Simulation summary

## Nb3Te0.25Sb0.75 (space group Pm-3n), random substitutional alloy
r2SCAN meta-GGA results
volume per atom: 18.4 A^3/atom